hexagonal AlBN<sub>2</sub> (space group P-6m2), at a pressure of 4.5 GPa by PBE+D3(BJ) -> volume 11 Å³ per atom
orthorhombic Pb<sub>2</sub>FeNbO<sub>6</sub> (space group Pmm2), magnetic moments reversed on every other (010) plane by DFT-PBEsol -> volume 14 Å³ per atom